First-principles data

r2SCAN run on MgHf₂Pt₃ (space group Imma) finished: volume-specific absorption cross-section σ_abs/V of a small sphere in H₂O (400–700 nm) = 26 μm²/μm³, volume-specific absorption cross-section σ_abs/V of a small sphere in H₂O (700–1350 nm) = 5.6 μm²/μm³
r2SCAN run on La₂IrSi₂ (space group C2/m) finished: average volume of lanthanum atoms by Bader partitioning = 22.7 Å^3, average volume of iridium atoms by Bader partitioning = 27.1 Å^3, average volume of silicon atoms by Bader partitioning = 22.2 Å^3
r2SCAN run on Sc2Zr2BiSb (space group I4mm) finished: Sc–Sb nearest-neighbor distance = 2.95 Å, shortest Zr–Zr distance = 2.97 Å, Sc–Bi nearest-neighbor distance = 3.00 Å
r²SCAN+rVV10 run on Ga₂SiTe (space group I4̄2d) finished: valence-band hole effective mass within the ab plane = 0.30 m0, hole mass parallel to the c-axis = 0.38 m0
r²SCAN+rVV10 run on AuAsTe (space group Cm) finished: reflectance at a wavelength of 450 nm = 55 %, reflectance at a wavelength of 550 nm = 55 %, reflectance at a wavelength of 633 nm = 61 %, reflectance at a wavelength of 650 nm = 62 %
r2SCAN run on SrCa₂ (space group I4/mmm) finished: Vzz at the Sr nucleus = -1.09 ×10²¹ V/m², asymmetry parameter of the electric field gradient at Sr = 0.00, abs(CQ) for Sr = 8.02 MHz, highest Sr NQR frequency = 1.34 MHz, Vzz at the Ca nucleus = 0.10 ×10²¹ V/m², asymmetry parameter of the electric field gradient at Ca = 0.00
r2SCAN run on Mg₅Ag₂Ga (space group Pbam) finished: bulk modulus B = 56 GPa
r²SCAN+U run on LiMnAs₂O₇ (space group P1) finished: largest on-site spin moment (sphere-integrated) = 3.33 μB
r2SCAN run on La₅Pt₂Al₃ (space group Cmcm) finished: 5d-projected local density of states at the Fermi level per eV per lanthanum atom = 0.97, 4f-projected local density of states at the Fermi level per eV per lanthanum atom = 0.099, 5d-projected local density of states at the Fermi level per eV per platinum atom = 0.23, 3p-projected local density of states at the Fermi level per eV per aluminum atom = 0.49
r²SCAN+rVV10 run on C₈H₉N₃O₂ (space group P1̄) finished: E_form = -0.17 eV atom⁻¹
r2SCAN run on MgNpO₄ (space group Cmmm) finished: E_form = -3.04 eV atom⁻¹
HSE06 run on Al₂AmTe₄ (space group P4/nbm) finished: theoretical bandgap energy = 1.10 eV